Calculated properties

La2Pd4Ge3As (space group P4mm), neutral Ge vacancy (site 3 of 3), vs. pure elements, 30 atoms/cell by r2SCAN meta-GGA → energy of formation 1.99 eV